First-principles data

[rev-vdW-DF2] Ge2Sb2Se5 [No. 160]: formation energy from the elements = -0.25 eV atom⁻¹
[vdW-DF-cx] CuInLa2Si2 [No. 187]: DOS within ~0.2 eV of EF = 0.710 states/eV per atom
[DFT (PBEsol)] SnLi2Na2O4 [No. 12], -1.5% [100] uniaxial strain: lowest optical phonon frequency at Γ (imaginary shown as negative) = 155.1 cm⁻¹, orientationally averaged electronic relative permittivity εr,∞ = 3.227, polarization-averaged long-wavelength refractive index = 1.796
[hybrid DFT (HSE06)] calcium peroxide (CaO2) [No. 71]: calculated lowest direct band-gap energy E_dir = 4.595 eV
[TASK] MoNaCsCl6 [No. 149], biaxially strained by +2.4% in the (0001) plane (remark: doubtful: the run may have ended in a false, metastable or unconverged electronic or spin state): DOS within ~0.2 eV of EF = 0.874 states/eV per atom, spin polarisation near the Fermi level = 100 %, highest spin magnetic moment among all atomic sites = 1.921 μ_B
[DFT (PBEsol)] YAl2Ge2 [P-3m1] (remark: without LO-TO splitting): ω_max(Γ) = 298 cm⁻¹
[DFT-LDA] HgCd2SeTe2 [No. 8]: mean atomic volume = 31.3 Å^3/atom
[PET-OMat-S+D3(BJ) (machine-learned potential)] CdSrSSe [No. 160]: G_Hill = 22.37 GPa, E_Hill = 59.49 GPa, elastic constant C11 = 88.62 GPa, elastic constant C12 = 49.22 GPa, elastic constant C13 = 41.32 GPa, elastic constant C33 = 83.91 GPa
[DFT-LDA] CIn4Cl6O [R3m] (remark: doubtful: it includes the strain energy of another functional's geometry): formation energy from the elements = -0.79 eV atom⁻¹
[hybrid DFT (HSE06)] ZnCu2SiS2Se2 [No. 42], external pressure of 4 GPa: lowest optical phonon frequency at Γ (imaginary shown as negative) = 67.77 cm⁻¹
[rVV10] I8Br3Cl [No. 1]: formation energy from the elements = -0.51 eV atom⁻¹
[hybrid DFT (HSE06)] AgNi2Cu3 [P6/mmm] (remark: without LO-TO splitting): ω_max(Γ) = 343 cm⁻¹
[HSE12s] AlB2-type BaGa2 [P6/mmm]: calculated bandgap = 0.00 eV
[DFT (PBEsol)] LaYSe3 [Fdd2]: formation energy from the elements = -1.89 eV atom⁻¹
[DFT-LDA] GeCu3 [P63/mmc]: mean atomic volume = 11.9 Å^3/atom
[WC] Cu2NiO2 [P-3m1]: DOS within ~0.2 eV of EF = 0.463 states/eV per atom, spin polarisation near the Fermi level = 65.06 %, highest spin magnetic moment among all atomic sites = 0.831 μ_B
[r²SCAN+SOC] BiTl4 [No. 164]: DOS within ~0.2 eV of EF = 0.479 states/eV per atom
[hybrid DFT (HSE06)] LaYCu2Ga6 [Amm2]: mean atomic volume = 18.6 Å^3/atom
[HSE12s+SOC] PtRb2S2 [No. 71], using the K2PtS2 cell parameters: calculated lowest direct band-gap energy E_dir = 3.218 eV
[DFT (PBEsol)] aluminum niobate (AlNbO4) [No. 216]: formation energy from the elements = -2.79 eV atom⁻¹
[LAK] AlCuAg2 [No. 47] (remark: doubtful: it relaxed to a cell whose proportions differ from the given one's by over 8%): formation energy from the elements = 0.10 eV atom⁻¹
[hybrid DFT (HSE06)] Ti2LiIO6 [No. 146]: lowest optical phonon frequency at Γ (imaginary shown as negative) = -88.92 cm⁻¹
[hybrid DFT (HSE06)] ZrTa5Pt2 [P-4m2]: calculated bandgap = 0.00 eV
[DFT (PBEsol)] IrLiTe2 [No. 164] (remark: without LO-TO splitting): ω_max(Γ) = 313 cm⁻¹